gas-phase dissociation Hf(NEt2) → Hf + NEt2 | B2GP-PLYP-D3(BJ)//ωB97X-D3(BJ) (remark: not checked against measurements; an atom's spin-orbit lowering may be too small) | BDE at 0 K: 4.01 eV
gas-phase dissociation InH2(NMe2) → InH2 + NMe2 | B2GP-PLYP-D3(BJ)//ωB97X-D3(BJ) (remark: not checked against measurements) | BDE at 0 K: 2.78 eV
the gas-phase dissociation MoCp(allyl) → Mo(allyl) + Cp | ωB97M-V//ωB97X-D3(BJ) (remark: not checked against measurements; a ground state's spin is unsure) | BDE at 0 K: 4.36 eV
gas-phase dissociation Ta(NtBu)F → Ta(NtBu) + F | B2GP-PLYP-D3(BJ)//ωB97X-D3(BJ) (remark: not checked against measurements) | BDE at 0 K: 6.07 eV
cleavage of the AsCl3–O bond in gas-phase AsOCl3 | PBE0-D3(BJ)//ωB97X-D3(BJ) (remark: not checked against measurements) | BDE at 0 K: 2.88 eV
cleavage of the MnO–F bond in gas-phase MnOF | B2GP-PLYP-D3(BJ)//ωB97X-D3(BJ) (remark: not checked against measurements) | BDE at 0 K: 5.07 eV
gas-phase dissociation YHEt2 → YEt2 + H | PBE0-D3(BJ)//ωB97X-D3(BJ) (remark: not checked against measurements) | BDE at 0 K: 2.98 eV
Fe + C6H6 dissociation channel of the isolated Fe(C6H6) molecule | PBE0-D3(BJ)//ωB97X-D3(BJ) (remark: not checked against measurements) | BDE at 0 K: 0.47 eV
gas-phase dissociation YCl2(SMe) → YCl2 + SMe | CCSD(T)//ωB97X-D3(BJ) (remark: not checked against measurements) | BDE at 0 K: 3.77 eV
the gas-phase dissociation MoO2(OMe)2 → MoO(OMe)2 + O | PBE0-D3(BJ)//ωB97X-D3(BJ) (remark: not checked against measurements; a ground state's spin is unsure) | BDE at 0 K: 6.56 eV
the gas-phase dissociation SiCl3(NH3) → SiCl2(NH3) + Cl | CCSD(T)//ωB97X-D3(BJ) (remark: not checked against measurements) | BDE at 0 K: 2.20 eV
gas-phase dissociation NEt2 → CH3CH2NCH2 + CH3, parent molecule: diethylaminyl radical | CCSD(T)//ωB97X-D3(BJ) (remark: not checked against measurements) | BDE at 0 K: 0.94 eV
the gas-phase dissociation SnMe2(NH2) → SnMe2 + NH2 | B2GP-PLYP-D3(BJ)//ωB97X-D3(BJ) (remark: not checked against measurements) | BDE at 0 K: 2.06 eV
the gas-phase dissociation SnCl3(NHtBu) → SnCl3 + NHtBu | PBE0-D3(BJ)//ωB97X-D3(BJ) (remark: not checked against measurements) | BDE at 0 K: 2.73 eV
gas-phase dissociation Hacac → acac + H, parent molecule: acetylacetone (enol), acac: the neutral radical of the acetylacetonato ligand | B2GP-PLYP-D3(BJ)//ωB97X-D3(BJ) (remark: not checked against measurements) | BDE at 0 K: 4.05 eV
the gas-phase dissociation TiCl(OH)2 → TiCl(OH) + OH | CCSD(T)//ωB97X-D3(BJ) (remark: not checked against measurements) | BDE at 0 K: 5.19 eV
gas-phase dissociation Zn(NHtBu)2 → Zn(NHtBu) + NHtBu | ωB97M-V//ωB97X-D3(BJ) (remark: not checked against measurements) | BDE at 0 K: 3.44 eV
reaction Rh(CO)(PH3)(g) → Rh(CO)(g) + PH3(g) | ωB97M-V//ωB97X-D3(BJ) (remark: not checked against measurements) | BDE at 0 K: 1.33 eV
gas-phase dissociation AlCpCl2 → AlCpCl + Cl | B2GP-PLYP-D3(BJ)//ωB97X-D3(BJ) (remark: not checked against measurements) | BDE at 0 K: 4.80 eV
cleavage of the SeI–H bond in gas-phase SeHI | ωB97M-V//ωB97X-D3(BJ) (remark: not checked against measurements) | BDE at 0 K: 2.93 eV
gas-phase dissociation CH2CHO → CH2=C=O + H, parent molecule: vinoxy radical | CCSD(T)//ωB97X-D3(BJ) (remark: not checked against measurements) | BDE at 0 K: 1.52 eV
gas-phase dissociation BMe(OEt) → BMe + OEt | CCSD(T)//ωB97X-D3(BJ) (remark: not checked against measurements; a structure keeps a stray imaginary mode) | BDE at 0 K: 4.59 eV
cleavage of the GaBr–Cl bond in gas-phase GaClBr | PBE0-D3(BJ)//ωB97X-D3(BJ) (remark: not checked against measurements) | BDE at 0 K: 2.16 eV
reaction Si(SiH3)Cl2(g) → SiCl2(g) + SiH3(g) | ωB97M-V//ωB97X-D3(BJ) (remark: not checked against measurements) | BDE at 0 K: 1.41 eV